Simulation summary

According to r2SCAN, PtMoZr<sub>2</sub> (#123) has an interband part of Im ε(ω) at a photon energy of 3 eV of 17 and an interband part of Im ε(ω) at a photon energy of 5 eV of 12.

At the r2SCAN level, Sn<sub>3</sub>Lu<sub>5</sub> (#193) shows an interband part of Im ε(ω) at a photon energy of 3 eV of 12 and an interband part of Im ε(ω) at a photon energy of 5 eV of 8.0.

According to r2SCAN, Zr<sub>5</sub>Hf (#189) has an interband part of Im ε(ω) at a photon energy of 3 eV of 17 and an interband part of Im ε(ω) at a photon energy of 5 eV of 8.3.

At the r2SCAN level, AlPd<sub>3</sub>La<sub>4</sub> (#25) shows an interband part of Im ε(ω) at a photon energy of 3 eV of 9.8 and an interband part of Im ε(ω) at a photon energy of 5 eV of 6.1.